Calculated properties

According to DFT-PBEsol, a neutral Hf vacancy in HfTiMoNi [F-43m] (32-atom cell, from the pure elements) has an E_f of 3.9 eV.

At the PET-OMat-S (machine-learned potential) level, the neutral Ge vacancy (next to 3 Si and 1 Sn) in SnGe5Si8 [Cm] (42-atom cell, from the pure elements) shows an E_f of 1.8 eV.

At the PET-OMat-S (machine-learned potential) level, a neutral Pb-on-S antisite in Ta3PbS6 [P6_3/mcm] (40-atom cell, from the pure elements) shows an E_f of 3.3 eV.

According to DFT-HSE06, a neutral Te-on-Cd antisite in ordered Cd0.25Hg0.75Se0.75Te0.25 [R3m] (32-atom cell, from the pure elements) (remark: doubtful: it includes the strain energy of another functional's geometry) has an E_f of 2.8 eV.

At the DFT-HSE06 level, the neutral Ga vacancy in CaNi2Ga2 [I4/mmm] (25-atom cell, from the pure elements) (remark: doubtful: it includes the strain energy of another functional's geometry) shows an E_f of 1.9 eV.

According to DFT-HSE06, a neutral Cu interstitial in Cs2SnCl4Br2 [I4/mmm] (36-atom cell, from the pure elements) (remark: doubtful: it includes the strain energy of another functional's geometry) has an E_f of 1.4 eV.

At the r2SCAN+rVV10 level, a neutral B-on-Mn antisite in MoMn2B4 [Immm] (35-atom cell, from the pure elements) (remark: doubtful: it includes the strain energy of another functional's geometry) shows an E_f of 3.6 eV.

According to DFT-PBEsol, the neutral Ta self-interstitial in NaBa2Ta3O9 [P-3m1] (30-atom cell, from the pure elements) has an E_f of 6.4 eV.

According to r2SCAN+SOC, the neutral Ga vacancy in ordered TiPdIn0.5Ga0.5 [P-6m2] (36-atom cell, from the pure elements) has an E_f of 1.3 eV.

According to DFT-PBEsol, the neutral Cd vacancy (site 1 of 2) in Cd3S2Se [Immm] (30-atom cell, from the pure elements) has an E_f of 2.2 eV.

At the DFT-r2SCAN level, the neutral Cu vacancy (13-fold site) in BaCu4As2 [R-3m] (28-atom cell, from the pure elements) (remark: doubtful: it includes the strain energy of another functional's geometry) shows an E_f of 0.0 eV.

According to DFT-r2SCAN, the neutral Mn vacancy (site 2 of 2) in NbMn2 [P6_3/mmc] (36-atom cell, Nb-rich) has an E_f of 2.2 eV.